According to r²SCAN+rVV10, Rb6NbI12 (space group R-3) has a Nb–I nearest-neighbor distance of 2.78 Å and a Rb–I nearest-neighbor distance of 3.55 Å.

At the r²SCAN+rVV10 level, RhSbTe4 (space group P2/m) shows an average Bader charge of Rh of -0.16 e, an average Bader charge of Sb of 0.51 e and an average Bader charge of Te of -0.09 e.

At the DFT-r2SCAN level, BaMgRuGa2 (space group P4/mmm) shows a Re ε_r at 633 nm wavelength of 12 and an imaginary part of the dielectric constant at a wavelength of 633 nm of 9.7.

According to DFT-r2SCAN, Ca3Ni4Ga4 (space group I-43m) has a DOS at E_F of 0.40 per eV per atom.

At the DFT-r2SCAN level, Mn2NiPt6 (space group Fmmm) shows a Mn–Pt nearest-neighbor distance of 2.65 Å and a Ni–Pt nearest-neighbor distance of 2.67 Å.

At the DFT-r2SCAN level, NbCoPt2 (space group P4/mmm) shows an enthalpy of formation of -0.47 eV per atom.

According to DFT-r2SCAN, Lu3Ir2Hg (space group P4/mmm) has a Lu–Ir nearest-neighbor distance of 2.87 Å and a Lu–Hg nearest-neighbor distance of 3.15 Å.

At the DFT-r2SCAN level, Sc3BBi (space group Cmmm) shows an avg. Bader vol. (Sc) of 13.1 Å3, an avg. Bader vol. (B) of 22.5 Å3 and an avg. Bader vol. (Bi) of 42.9 Å3.

According to r²SCAN+rVV10, Tl4SF2 (space group Cmcm) has a F 2p orbital occupancy per atom of 5.6 and an occupied F 2p band centre relative to the VBM of -4.47 eV.

According to DFT-HSE06, Ba2Bi2CuMgF14 (space group C2/c) has a maximum absolute site-projected moment within Cu spheres of 0.82 μB.

At the r²SCAN+U+rVV10 level, RbMnInCl4 (space group P21/m) shows a magnitude of C_Q(Mn) of 7.11 MHz, a maximum manganese nuclear quadrupole resonance (NQR) frequency of 2.09 MHz, a V_zz at the In nucleus of -5.24 ×10²¹ V/m², an EFG asymmetry parameter η at the In site of 0.60, a magnitude of C_Q(In) of 97.9 MHz and a maximum indium nuclear quadrupole resonance (NQR) frequency of 15.8 MHz.

At the DFT-r2SCAN level, MgGa8 (space group I4/mmm) shows an avg. Bader vol. (Mg) of 6.5 Å3 and an avg. Bader vol. (Ga) of 19.3 Å3.

According to r²SCAN+U, Ti3O5 (space group Cmc21) has a Weiss temperature θ_W of 11 K.

According to r²SCAN+rVV10, CsLaMgI6 (space group P312) has an avg. Bader vol. (Cs) of 41.2 Å3, an avg. Bader vol. (La) of 23.2 Å3, an avg. Bader vol. (Mg) of 6.7 Å3 and an avg. Bader vol. (I) of 55.8 Å3.

At the DFT-r2SCAN level, Fe2MnGa (space group I4/mmm) shows a bare intraband plasma frequency ħω_p of 6.11 eV, a smallest eigenvalue of the unscreened plasma frequency tensor of 6.02 eV, a lowest-energy plasmon of 17.33 eV, a localized surface plasmon resonance quality factor −ε_1/ε_2 at 633 nm of 0.44, a solar absorptance of an opaque sample of 36 % and a daylight transmittance of a 10 nm film of 31 %.

According to DFT-r2SCAN, CaNiCuGa2 (space group I-4m2) has a V/N of 17.2 Å³/atom.

At the r²SCAN+rVV10 level, Bi4I (space group C2/m) shows an elastic tensor component C46 of -3.1 GPa.

According to DFT-r2SCAN, TaRu3 (space group R-3m) has a dip position in the reflection spectrum of 480 nm and a minimum reflectance of the dip of 60 %.

At the DFT-r2SCAN level, Zr6Ga2B (space group P-62m) shows a bare intraband plasma frequency ħω_p of 3.20 eV, a smallest eigenvalue of the unscreened plasma frequency tensor of 2.12 eV, a lowest-energy plasmon of 16.95 eV, a localized surface plasmon resonance quality factor −ε_1/ε_2 at 633 nm of 0.19, a solar absorptance of an opaque sample of 45 % and a daylight transmittance of a 10 nm film of 29 %.

At the DFT-r2SCAN level, CaHfRh (space group P4/nmm) shows an ε_2^inter(3 eV) of 11 and an ε_2^inter(5 eV) of 7.1.

According to r²SCAN+rVV10, SiP2Se6 (space group R3) has an E_hull of 12 meV atom⁻¹, a cohesive energy E_c of 3.32 eV per atom and a mass density of 4.28 g cm⁻³.

According to DFT-r2SCAN, Ni2RhPtSi2 (space group P4mm) has an average Bader charge of Ni of -0.23 e, an average Bader charge of Rh of -0.42 e, an average Bader charge of Pt of -0.87 e and an average Bader charge of Si of 0.88 e.

At the DFT-r2SCAN level, Sc2TaRh9 (space group P4/mmm) shows a Sc 3d orbital occupancy per atom of 1.8, a centroid of the occupied Sc 3d PDOS (E_F = 0) of -2.49 eV, a Ta 5d orbital occupancy per atom of 3.7, a centroid of the occupied Ta 5d PDOS (E_F = 0) of -3.34 eV, a Rh 4d orbital occupancy per atom of 8.3 and a centroid of the occupied Rh 4d PDOS (E_F = 0) of -2.67 eV.

At the DFT-r2SCAN level, La2Y3Ru2 (space group C2/m) shows a Ru 4d orbital occupancy per atom of 7.5 and a centroid of the occupied Ru 4d PDOS (E_F = 0) of -2.00 eV.

At the r²SCAN+rVV10 level, C3H10CuO8 (space group P-1) shows a density-of-states mass of conduction electrons of 14 m_e, a conduction band effective density of states N_c at 300 K of 1.3e+21 cm^-3, an energy separation to the next conduction band of the same spin of 0.39 eV, a spin splitting between the conduction band edges of 2.96 eV, a hole effective mass m_h* of 19 m_e and a valence band DOS mass of 7.5 m_e.

At the r²SCAN+rVV10 level, C15H20O3 (space group Cc) shows an enthalpy of formation of -0.19 eV per atom.

According to DFT-r2SCAN, Ag15In4Sb (space group P4/mmm) has an average Bader charge of Ag of -0.11 e, an average Bader charge of In of 0.44 e and an average Bader charge of Sb of -0.05 e.

According to DFT-r2SCAN, YPtCuAl2 (space group I4mm) has a V/N of 17.8 Å³/atom.

According to DFT-r2SCAN, Ca2Cu3Zn (space group Fmmm) has a CIELAB lightness L* of 84, a CIELAB red-green coordinate a* of -1, a b* value of 6 and a C*_ab of 7.

According to r²SCAN+rVV10, KFeAs (space group P4/nmm) has a CBM effective mass of 0.97 m_e.

According to DFT-r2SCAN, HoCuP2 (space group P4/nmm) has a DOS at E_F of 0.21 per eV per atom.

At the r²SCAN shifted to the HSE06 gap level, Li3NbO4 (space group Pmn21) shows an a-axis refractive index at 589 nm of 1.83, a refractive index along the b axis at 589 nm of 1.84 and a RI at 589 nm (along c) of 1.84.